DFT results

sapphire (Al₂O₃), Hf substituting for Al paired with a native O interstitial, charge 0, spin 1/2, about C1 symmetry, nucleus: Al with 6 O at 1.83 to 2.03 Å, 1.91 Å from the atom with the most spin by HSE (remark: this charge is never the stable one; the isotropic part lacks core polarization) => principal ²⁷Al hyperfine value (smallest in size) -10.2 MHz, principal ²⁷Al hyperfine value (middle in size) -12.6 MHz, principal ²⁷Al hyperfine value (largest in size) -13.0 MHz
2H-AlN, C substituting for N paired with Hf substituting for Al, charge -1, spin 1/2, about Cs symmetry, nucleus: Al with 4 N at 1.85 to 1.91 Å, 5.29 Å from the atom with the most spin by HSE (remark: the isotropic part lacks core polarization) => principal ²⁷Al hyperfine value (smallest in size) 30.7 MHz, principal ²⁷Al hyperfine value (middle in size) 31.1 MHz, principal ²⁷Al hyperfine value (largest in size) 35.6 MHz